DFT results

RPBE run on Au (space group Fm-3m), in tension along [111], other stresses relaxed finished: σ_true (tension, ε = 1%) = 0.58 GPa, σ_true (tension, ε = 2.5%) = 1.50 GPa, σ_true (tension, ε = 5%) = 2.91 GPa
DFT-r2SCAN run on Al3Ru2 (space group No. 139), Os2Al3-type crystal, [100] tensile test, cell otherwise free to relax finished: σ_true (tension, ε = 1%) = 2.73 GPa, σ_true (tension, ε = 2.5%) = 6.46 GPa, σ_true (tension, ε = 5%) = 12.1 GPa, σ_true (tension, ε = 7.5%) = 17.1 GPa, σ_true (tension, ε = 10%) = 21.2 GPa, σ_true (tension, ε = 12.5%) = 24.1 GPa
RPBE run on ScAl3 (space group No. 221), L1_2 structure, uniaxial tension along [110], all other stress components relaxed finished: σ_true (tension, ε = 1%) = 1.58 GPa, σ_true (tension, ε = 2.5%) = 3.63 GPa, σ_true (tension, ε = 5%) = 6.06 GPa, σ_true (tension, ε = 7.5%) = 7.17 GPa, σ_true (tension, ε = 10%) = 7.58 GPa, σ_true (tension, ε = 12.5%) = 8.27 GPa
RPBE run on AlN (space group P63mc), ordered alloy with Sc on 1 of 4 Al sites, wurtzite structure, neutral Al3ScN4 cell of symmetry P3m1, Sc fills whole (0001) planes, in tension along [0001], other stresses relaxed finished: σ_true (tension, ε = 15%) = 29.3 GPa, σ_true (tension, ε = 17.5%) = 28.6 GPa
DFT-PBEsol run on Al (space group No. 225), under [221] uniaxial tensile stress finished: σ_true (tension, ε = 15%) = 5.70 GPa, σ_true (tension, ε = 17.5%) = 4.93 GPa
DFT-PBEsol run on TiN (space group No. 225), relaxed [100] tensile loading at a fixed hydrostatic pressure of 4 GPa, with the pressurized crystal as the stress and strain reference (remark: past the first instability in r2SCAN) finished: σ_true (tension, ε = 10%) = 36.2 GPa, σ_true (tension, ε = 12.5%) = 38.4 GPa, σ_true (tension, ε = 15%) = 38.8 GPa, σ_true (tension, ε = 17.5%) = 38.1 GPa, σ_true (tension, ε = 20%) = 36.8 GPa
DFT-r2SCAN run on GaAs (space group No. 216), under uniaxial strain perpendicular to (100), in-plane lattice parameters fixed finished: σ_true (tension, ε = 1.2%) = 1.38 GPa, σ_true (tension, ε = 3%) = 3.37 GPa, σ_true (tension, ε = 6%) = 6.46 GPa, σ_true (tension, ε = 9%) = 9.26 GPa, σ_true (tension, ε = 12%) = 11.8 GPa, σ_true (tension, ε = 15%) = 14.0 GPa
DFT-PBEsol run on Ru (space group No. 194), under [10-10] uniaxial tensile stress finished: σ_true (tension, ε = 15%) = 42.7 GPa, σ_true (tension, ε = 16.2%) = 42.7 GPa, σ_true (tension, ε = 17.5%) = 42.7 GPa, σ_true (tension, ε = 20%) = 41.3 GPa